{"formula": "TaVRu2", "sg": "Fm-3m", "xc": "DFT (PBE)", "calculated density [g/cm³]": 12.06, "energy above the convex hull of competing phases [meV/atom]": 25, "cohesive energy [eV atom⁻¹]": 7.00, "DOS at E_F [per eV per atom]": 1.40}
{"formula": "Ta4ReOs3", "sg": "Im-3m", "xc": "DFT (PBE)", "calculated density [g/cm³]": 18.93, "cohesive energy [eV atom⁻¹]": 8.47, "DOS at E_F [per eV per atom]": 0.97}
{"formula": "ScCo3C", "sg": "Pm-3m", "xc": "DFT (PBEsol)", "calculated density [g/cm³]": 7.30, "DOS at E_F [per eV per atom]": 0.27}
{"formula": "AgBr9", "sg": "C2", "xc": "r²SCAN+rVV10", "calculated density [g/cm³]": 4.63}